DFT results

An O atom (bonded to 1 In and 3 Zn; 3.73 Å from the defect) at an O vacancy (charge +2; the missing O was bonded to 2 In and 2 Zn; nearest metals In at 2.2 Å, Zn at 2.2 Å, In at 2.4 Å, Zn at 2.5 Å and Zn at 3.2 Å) in a-In-Zn-O (cation ratio In:Zn = 1:5) was studied in r2SCAN (remark: not checked against measurements; a learned potential made the glass; the structure isn't a minimum in HSE06; without the cell's charged background, about 0.2 eV higher per unit of positive charge; with the core hole its sign may differ), where its O 1s BE shift (initial state only) vs. mean O BE of the defect-free film equals -0.29 eV and its initial-state chemical shift of the O 1s XPS binding energy from the same atom's defect-free value equals -0.24 eV.

Within r2SCAN+rVV10, a ferroelectric Pca2_1 Hf0.5Zr0.5O2(001) film sandwiched between Ti-terminated TiN(111) electrodes under short-circuit conditions (8 cation planes thick, ordered alloy, rock-salt TiN strained to fit the film, abrupt single-domain model, polarization counted from cubic fluorite, with Ta in place of all the outermost cations and 1/2 O added for each outermost cation at its top interface, polarized away from the top interface, planes counted from the interface that the polarization points away from) (remark: not checked against measurements; the film became distorted at an interface) is found to have an average Bader charge of the cations in cation plane 1 of 2.17 e, an average Bader charge of the cations in cation plane 2 of 2.67 e, an average Bader charge of the cations in cation plane 3 of 2.67 e, an average Bader charge of the cations in cation plane 4 of 2.67 e, an average Bader charge of the cations in cation plane 5 of 2.67 e and an average Bader charge of the cations in cation plane 6 of 2.64 e.